First-principles data

mBEEF gives Mg substituting for Ti in TiS (P63/mmc) (1 in 18) (remark: doubtful: it includes the strain energy of another functional's geometry) a substitution energy of 0.8 eV. DFT-PBEsol gives Pt substituting for Pd (4-fold site) in Y2Pd3AgAl4 (C222) (1 in 9) a substitution energy of -0.5 eV. DFT-HSE06 predicts that substitutional sodium on the vanadium site in tetragonal lanthanum vanadate (I4<sub>1</sub>/amd) (1 in 6) (remark: doubtful: two programs disagree under PBEsol) has a substitution energy of 9.9 eV. DFT-PBEsol predicts that substitutional hafnium on the niobium site (14-fold site) in Nb<sub>3</sub>N (Pnma) (1 in 24) has a substitution energy of -0.4 eV. DFT-PBEsol predicts that substitutional germanium on the arsenic site in La<sub>5</sub>In<sub>2</sub>As (I4/mcm) (1 in 4) has a substitution energy of 0.9 eV. PET-OMat-S (machine-learned potential) gives substitutional silicon on the arsenic site in KZnAs (P-6m2) (1 in 12) a substitution energy of 1.7 eV. DFT (LDA) predicts that substitutional gold on the nickel site in RhNiP (P4/nmm) (1 in 8) (remark: doubtful: it includes the strain energy of another functional's geometry) has a substitution energy of 3.3 eV. r2SCAN+SOC gives substitutional magnesium on the titanium site (site 2 of 2) in D024 TiPt<sub>3</sub> (P6<sub>3</sub>/mmc) (1 in 12) a substitution energy of 0.4 eV. r2SCAN+SOC gives Si substituting for P (site 2 of 2) in Nb2AsP (C2) (1 in 9) a substitution energy of 1.6 eV. DFT-HSE06 gives substitutional silver on the nickel site in BaNiSnGe<sub>2</sub> (I4mm) (1 in 5) a substitution energy of 0.2 eV. DFT-PBEsol predicts that substitutional lead on the tin site in TaSn<sub>2</sub> (P3<sub>2</sub>12) (1 in 18) has a substitution energy of 0.9 eV. PET-OMat-S (machine-learned potential) gives substitutional lead on the gallium site in Sc<sub>2</sub>ZnGa (P4/mmm) (1 in 8) a substitution energy of 0.8 eV. DFT-HSE06 predicts that Br substituting for O in delafossite CuAlO2 (R-3m) (1 in 14) (remark: doubtful: it includes the strain energy of another functional's geometry) has a substitution energy of 7.0 eV. r2SCAN+D4 predicts that Cl substituting for Se (site 2 of 5) in Ga4Al4Te3Se5 (P3m1) (1 in 20) (remark: doubtful: it includes the strain energy of another functional's geometry) has a substitution energy of 0.8 eV. mBEEF predicts that substitutional antimony on the magnesium site in antifluorite magnesium germanide (Fm-3m) (1 in 32) has a substitution energy of 2.0 eV. DFT-PBEsol predicts that substitutional silicon on the aluminum site (next to 2 Al, 4 B and 8 Fe) in Fe<sub>4</sub>Al<sub>3</sub>B<sub>2</sub> (P4/mmm) (1 in 12) has a substitution energy of -0.1 eV. DFT-PBEsol gives substitutional carbon on the nitrogen site (site 3 of 7) in In<sub>3</sub>GaAl<sub>3</sub>N<sub>7</sub> (R3m) (1 in 21) a substitution energy of 3.8 eV. DFT-HSE06 predicts that substitutional gallium on the silicon site in MgCu<sub>2</sub>SiS<sub>4</sub> (Pmn2<sub>1</sub>) (1 in 4) (remark: doubtful: it includes the strain energy of another functional's geometry) has a substitution energy of 1.0 eV. PET-OMat-S (machine-learned potential) predicts that Cs substituting for K in KAcCl4 (P4/mmm) (1 in 4) has a substitution energy of 0.1 eV. DFT-r2SCAN gives substitutional yttrium on the lanthanum site in CaLaPdCu (Amm2) (1 in 6) a substitution energy of -0.1 eV. PET-OMat-S (machine-learned potential) predicts that Ga substituting for Ge in YCu6Ge2 (P4/mmm) (1 in 8) has a substitution energy of 0.0 eV. DFT-PBEsol predicts that substitutional ruthenium on the cobalt site (site 1 of 2) in Co<sub>2</sub>NiCuAl<sub>4</sub> (Pmm2) (1 in 8) has a substitution energy of -0.2 eV. DFT-r2SCAN predicts that substitutional cadmium on the aluminum site (site 6 of 7) in Al<sub>7</sub>P<sub>5</sub>As<sub>2</sub> (Cm) (1 in 21) has a substitution energy of 2.1 eV. TM predicts that Zr substituting for Ti (3-fold site) in Ti2MoC2Si (P63mc) (1 in 16) (remark: doubtful: it includes the strain energy of another functional's geometry) has a substitution energy of 0.3 eV. SOGGA gives Te substituting for Br (site 2 of 5) in CsHf2Br9 (P2/c) (1 in 36) (remark: doubtful: it includes the strain energy of another functional's geometry) a substitution energy of 2.9 eV. DFT (LDA) gives Bi substituting for Sn in ZnIn2SnO6 (R3) (1 in 7) (remark: doubtful: it includes the strain energy of another functional's geometry) a substitution energy of 2.6 eV. r2SCAN+D3(BJ) predicts that Ga substituting for As in ZrPt5As (P4/mmm) (1 in 4) has a substitution energy of -1.4 eV. DFT (LDA) gives substitutional phosphorus on the selenium site (site 4 of 4) in yttrium fluoroselenide (P2<sub>1</sub>/m) (1 in 16) (remark: doubtful: it includes the strain energy of another functional's geometry) a substitution energy of 3.1 eV. BEEF-vdW gives substitutional copper on the zinc site in chalcopyrite-type ZGP (1 in 10) (remark: doubtful: it includes the strain energy of another functional's geometry) a substitution energy of 1.0 eV. DFT-r2SCAN gives substitutional lead on the aluminum site in PtAuAl<sub>4</sub> (P4/mmm) (1 in 16) (remark: doubtful) a substitution energy of 1.8 eV. r2SCAN+SOC gives substitutional tin on the arsenic site in gallium(III) arsenide (P4<sub>2</sub>/mnm) (1 in 16) (remark: doubtful: it includes the strain energy of another functional's geometry) a substitution energy of 1.8 eV. PET-OMat-S (machine-learned potential) predicts that substitutional iridium on the indium site in InGaS<sub>3</sub> (P6<sub>1</sub>) (1 in 6) has a substitution energy of 1.9 eV.